First-principles data

## LaYIn$_2$ in Fm-3m
r²SCAN results
shortest La–In distance: 3.34 Å
shortest Y–In distance: 3.34 Å

## Ce$_2$AlVO$_6$ in P2$_1$/c
r2SCAN+U results
m$_e$* (DOS): 3.3 m₀
300 K effective density of conduction-band states N$_C$: 1.5e+20 per cm³
ΔE to next CB (same spin): 0.02 eV
spin splitting between the conduction band edges: 1.11 eV
hole mass: 15 m₀
valence band DOS mass: 6.8 m₀

## PBr$_7$ in Pnma
r2SCAN+rVV10 results
⟨q$_{Bader}$⟩(P): 1.19 e
⟨q$_{Bader}$⟩(Br): -0.17 e

## RbSrBO$_3$ in P6$_3$/mmc
r²SCAN results
shortest B–O distance: 1.39 Å
shortest Sr–O distance: 2.53 Å
shortest Rb–O distance: 2.87 Å